Calculated properties

1. m-ZrO₂ (111) slab in vacuum (P21/c, 5 cation layers), clean surface, 1×2 supercell: r²SCAN on r²SCAN+rVV10 geometries (remark: not checked against measurements) γ_surf (mean of both faces) 1.34 J/m^2, energy difference E − Em (m: bulk monoclinic P21/c phase) 413.3 meV per cation, vacuum-level difference ΔE_vac between the two sides (absolute value) 0.00 eV
2. vacuum-separated Hf₀.₅Zr₀.₅O₂ (101) slab containing 5 cation planes and constructed from the tetragonal structure (space group P42/nmc), orientation given in the axes of a 3.6 × 3.6 × 5.2 Å cell, Hf planes alternating with Zr planes, 1 HF per surface, in-plane cell area 45 Å²: r²SCAN+rVV10 (remark: not checked against measurements) γ_surf (mean of both faces, relative to the crystal and free HF at 0 K) 0.65 J/m^2, ΔE vs. bulk m-phase (P21/c) and free HF at 0 K 277.1 meV per cation, E(parent bulk) − E(monoclinic P21/c bulk) 94.9 meV per cation, reaction energy per HF taken up by the bare film (negative if exothermic) -2.419 eV
3. antipolar o-HfO₂ (001) film (Pbca, freestanding, 6 cation layers thick), 2 O removed from each face of the 52 Å² slab cell with 2 F added for each one, indexed using cell edges of 10.0, 5.2 and 5.0 Å: one-shot HSE06 on r²SCAN+rVV10 orbitals and geometries (remark: not checked against measurements) γ_surf (mean of both faces, relative to the crystal and free HF and H2O at 0 K) 0.18 J/m^2, relative energy (references: monoclinic P21/c bulk, free HF and free H₂O, 0 K) 105.4 meV per cation, E(parent bulk) − E(monoclinic P21/c bulk) 56.9 meV per cation, formation energy of the F-substituted slab from the clean slab and HF with loss of H₂O, per O replaced by 2 F (negative if favourable) -2.557 eV, ΔIP vs. bare film (bulk VBM reference, mean of both surfaces) 1.27 eV
4. unsupported (0001) slab of corundum-type α-Al₂O₃ (space group R3̄c) containing 8 cation layers, indexed with a = 4.8 Å, b = 4.8 Å, c = 13.0 Å, coverage of 3 H₂O per 20 Å² on each surface: r²SCAN on r²SCAN+rVV10 geometries (remark: the same calculation in r2SCAN+rVV10 missed its lab check) γ_surf (mean of both faces, relative to the crystal and free H2O at 0 K) -0.59 J/m^2, reaction energy per H₂O taken up by the bare film (negative if exothermic) -1.021 eV
5. freestanding (112̄0)-oriented film of wurtzite GaN (P63mc, 10 cation layers thick), after adsorption of 1 H₂O per 29 Å² on each of the two surfaces: r²SCAN+rVV10 (remark: this method missed its lab check) γ_surf (mean of both faces, relative to the crystal and free H2O at 0 K) 0.95 J/m^2, reaction energy per H₂O taken up by the bare film (negative if exothermic) -2.217 eV
6. freestanding (110)-oriented film of GeO₂ in the α-PbO₂ structure (Pbcn, 3 cation layers thick), Miller indices referred to a 4.3 × 5.3 × 4.8 Å cell, clean surface: r²SCAN+rVV10 (remark: not checked against measurements) γ_surf (mean of both faces) 1.69 J/m^2, ΔE vs. bulk rutile (P42/mnm) 673.6 meV per cation, bulk transformation energy from rutile (P42/mnm) to the polymorph from which the slab was cut 99.7 meV per cation, vacuum-level difference ΔE_vac between the two sides (absolute value) 0.00 eV
7. (202̄1) VSi₂ surface (space group P6₂22, No. 180), outer planes as cut: VSi2/Si/VSi/VSi2 at depths of 0.0/0.6/0.7/1.3 Å: rev-vdW-DF2 (remark: not checked against measurements) γ_surf 2.45 J/m^2
8. (112) CuAl₂ surface (space group I4/mcm, No. 140), outer planes as cut: Al2Cu2/Al/Al/Al2Cu2 at depths of 0.0/0.7/1.4/2.1 Å, axes: 6.0 × 6.0 × 4.9 Å: rev-vdW-DF2 (remark: not checked against measurements) γ_surf (at mid-range chemical potentials) 1.56 J/m^2, γ_surf (Al-poor limit) 1.55 J/m^2, γ_surf (Al-rich limit) 1.57 J/m^2
9. (210) Al₃Sc surface (space group Pm3̄m, No. 221), outer planes as cut: AlSc/Al2/AlSc/Al2 at depths of 0.0/0.9/1.8/2.7 Å: r²SCAN+rVV10//rev-vdW-DF2 (remark: not checked against measurements) γ_surf (at mid-range chemical potentials) 1.95 J/m^2
10. a free-standing (110) film of 8 cation layers cut from rutile (P42/mnm) TiO2, bare: one-shot HSE06 on r²SCAN+rVV10 orbitals and geometries (remark: not checked against measurements) γ_surf (mean of both faces) 0.51 J/m^2
11. (404̄1) Ru surface (space group P6₃/mmc, No. 194), miscut from (101̄0), no reconstruction, short first interlayer spacing on the terrace, lowest-energy step-edge termination (PBEsol), minimum coordination number 8 at Ru: GGA-PBEsol (remark: not checked against measurements) γ_surf 3.46 J/m^2
12. (001) RhSi surface (space group Pnma, No. 62), outer planes as cut: Si/Rh/Rh/Si at depths of 0.0/0.9/1.5/2.5 Å, axes: 5.6 × 3.1 × 6.4 Å: rev-vdW-DF2 (remark: not checked against measurements) γ_surf 2.29 J/m^2
13. (501) Ir surface (space group Fm3̄m, No. 225), stepped surface with (100) terraces, unreconstructed: r²SCAN+rVV10 on rescaled PBEsol geometries (remark: not checked against measurements) γ_surf 3.67 J/m^2
14. Mo (space group Im3̄m, No. 229), (4 3 1̄) face, stepped surface with (110) terraces, unreconstructed: r²SCAN+rVV10 on rescaled PBEsol geometries (remark: not checked against measurements) γ_surf 3.56 J/m^2
15. (010) TiSi₂ surface (space group Fddd, No. 70), outer planes as cut: Si/Si/Ti/Si at depths of 0.0/0.6/1.4/2.1 Å, axes: 4.8 × 8.3 × 8.5 Å: RPBE//rev-vdW-DF2 (remark: not checked against measurements) γ_surf (at mid-range chemical potentials) 1.75 J/m^2
16. TiSi (space group Pnma), (100) surface, outer planes as cut: Si/Ti/Ti/Si at depths of 0.0/0.9/1.8/2.7 Å, axes: 6.5 × 3.6 × 5.0 Å: RPBE//rev-vdW-DF2 (remark: not checked against measurements) γ_surf 2.40 J/m^2
17. (211) Mo₃Si surface (space group Pm3̄n, No. 223), outer planes as cut: Mo2/Mo2Si2/Mo2/Mo2 at depths of 0.0/0.5/1.0/2.0 Å: optB88-vdW//rev-vdW-DF2 (remark: not checked against measurements) γ_surf 2.74 J/m^2
18. (112̄4) Co surface (space group P6₃/mmc, No. 194), stepped surface with (0001) terraces, unreconstructed: GGA-PBEsol (remark: not checked against measurements) γ_surf 3.09 J/m^2; vs lab value: Co (phase not stated): mean surface energy 1.95 J/m² (at melting point)